## N4ScZr3 in R-3m
r²SCAN results
mass per unit volume: 6.54 g/cm^3
energy above the convex hull of competing phases: 14 meV per atom
cohesive energy: 7.05 eV atom⁻¹
DOS at EF: 0.29 per eV per atom

## YMgGa3 in I-4m2
r²SCAN results
V/N: 19.7 A^3/atom

## inverse perovskite Ba3GeO in Pnma
r2SCAN+rVV10 results
mass per unit volume: 5.45 g/cm^3
energy above the convex hull of competing phases: -33 meV per atom
cohesive energy: 4.27 eV atom⁻¹

## CdTi in P4/nmm, (001)-oriented surface
r²SCAN results
surface energy: 0.95 J m-2

## coesite (silica), (010)-oriented surface
r²SCAN results
surface energy: 1.72 J m-2
measured: SiO2 (amorphous): mean surface energy = 0.259 J/m² (296 K, surface in air, HF solution calorimetry)

## CaMg8 in I4/mmm
r²SCAN results
mass per unit volume: 1.77 g/cm^3
energy above the convex hull of competing phases: 41 meV per atom
cohesive energy: 1.76 eV atom⁻¹
DOS at EF: 0.47 per eV per atom

## BeHgSe2 in I-42d
r2SCANh results
net spin moment: 0.00 Bohr magnetons per atom

## B2GeMgO6 in R-3
HSE results
V/N: 8.7 A^3/atom